First-principles data

Calculations on amorphous InGaZnO_x (In/Ga/Zn molar ratio 1/1/2) (defect-free) with HSE06 on r²SCAN geometries (remark: such values missed their lab check; a learned potential made the glass) yield a mean size of the quadrupole coupling C_Q of ⁶⁷Zn (highest of 6 quenched samples) of 24.3 MHz, a scatter (1σ) of the mean size of the quadrupole coupling C_Q of ⁶⁷Zn (over 6 quenched samples) of 1.3 MHz, a mean size of the quadrupole coupling C_Q of ⁷¹Ga (mean over 6 quenched samples) of 16.2 MHz, a mean size of the quadrupole coupling C_Q of ⁷¹Ga (lowest of 6 quenched samples) of 14.0 MHz, a mean size of the quadrupole coupling C_Q of ⁷¹Ga (highest of 6 quenched samples) of 17.6 MHz and a scatter (1σ) of the mean size of the quadrupole coupling C_Q of ⁷¹Ga (over 6 quenched samples) of 1.3 MHz.
Calculations on the 36 Zn atoms in amorphous In-Zn mixed oxide with a molar In-to-Zn ratio of 1:1 (defect-free, quenched sample 2) with r²SCAN with semicore states (remark: such values missed their lab check; a learned potential made the glass) yield a mean size of the quadrupole coupling C_Q of ⁶⁷Zn (over all) of 20.7 MHz, a mean size of the quadrupole coupling C_Q of ⁶⁷Zn (over the 30 bonded to 4 O) of 21.3 MHz and a mean size of the quadrupole coupling C_Q of ⁶⁷Zn (over the 6 bonded to 5 O) of 17.5 MHz.
Calculations on the 24 Zn atoms in low-density amorphous InGaZnO₄ (4.75 g/cm³) (defect-free, quenched sample 7) with LAK on r²SCAN geometries (remark: such values missed their lab check; a learned potential made the glass) yield a mean size of the quadrupole coupling C_Q of ⁶⁷Zn (over all) of 27.4 MHz, a mean size of the quadrupole coupling C_Q of ⁶⁷Zn (over the 3 bonded to 3 O) of 51.4 MHz and a mean size of the quadrupole coupling C_Q of ⁶⁷Zn (over the 21 bonded to 4 O) of 24.0 MHz.
Calculations on the 36 Zn atoms in amorphous Ga-Zn oxide (Ga:Zn = 1:1) (defect-free, quenched sample 1) with r²SCAN with semicore states (remark: such values missed their lab check; a learned potential made the glass) yield a mean size of the quadrupole coupling C_Q of ⁶⁷Zn (over all) of 20.7 MHz, a mean size of the quadrupole coupling C_Q of ⁶⁷Zn (over the 29 bonded to 4 O) of 21.9 MHz and a mean size of the quadrupole coupling C_Q of ⁶⁷Zn (over the 7 bonded to 5 O) of 15.9 MHz.
With r²SCAN with semicore states, we obtain for amorphous InGaZnO_x (In/Ga/Zn molar ratio 1/3/2) (defect-free) (remark: such values missed their lab check; a learned potential made the glass) a mean size of the quadrupole coupling C_Q of ⁶⁷Zn (highest of 6 quenched samples) of 24.4 MHz, a scatter (1σ) of the mean size of the quadrupole coupling C_Q of ⁶⁷Zn (over 6 quenched samples) of 1.3 MHz, a mean size of the quadrupole coupling C_Q of ⁷¹Ga (mean over 6 quenched samples) of 17.5 MHz, a mean size of the quadrupole coupling C_Q of ⁷¹Ga (lowest of 6 quenched samples) of 15.6 MHz, a mean size of the quadrupole coupling C_Q of ⁷¹Ga (highest of 6 quenched samples) of 19.6 MHz and a scatter (1σ) of the mean size of the quadrupole coupling C_Q of ⁷¹Ga (over 6 quenched samples) of 1.4 MHz.
Calculations on amorphous InGaZnO_x (In/Ga/Zn molar ratio 1/3/6) (defect-free) with r²SCAN with semicore states (remark: such values missed their lab check; a learned potential made the glass) yield a mean size of the quadrupole coupling C_Q of ⁶⁷Zn (highest of 4 quenched samples) of 25.3 MHz, a scatter (1σ) of the mean size of the quadrupole coupling C_Q of ⁶⁷Zn (over 4 quenched samples) of 1.2 MHz, a mean size of the quadrupole coupling C_Q of ⁷¹Ga (mean over 4 quenched samples) of 18.1 MHz, a mean size of the quadrupole coupling C_Q of ⁷¹Ga (lowest of 4 quenched samples) of 15.6 MHz, a mean size of the quadrupole coupling C_Q of ⁷¹Ga (highest of 4 quenched samples) of 20.7 MHz and a scatter (1σ) of the mean size of the quadrupole coupling C_Q of ⁷¹Ga (over 4 quenched samples) of 2.4 MHz.
Calculations on the 18 Zn atoms in amorphous InGaZnO_x (In/Ga/Zn molar ratio 2/1/1) (defect-free, quenched sample 5) with r²SCAN with semicore states (remark: such values missed their lab check; a learned potential made the glass) yield a mean size of the quadrupole coupling C_Q of ⁶⁷Zn (over all) of 20.6 MHz and a mean size of the quadrupole coupling C_Q of ⁶⁷Zn (over the 16 bonded to 4 O) of 20.0 MHz.
With r²SCAN with semicore states, we obtain for the 14 Zn atoms in amorphous InGaZnO_x (In/Ga/Zn molar ratio 2/2/1) (defect-free, quenched sample 7) (remark: such values missed their lab check; a learned potential made the glass) a mean size of the quadrupole coupling C_Q of ⁶⁷Zn (over all) of 21.2 MHz and a mean size of the quadrupole coupling C_Q of ⁶⁷Zn (over the 11 bonded to 4 O) of 19.0 MHz.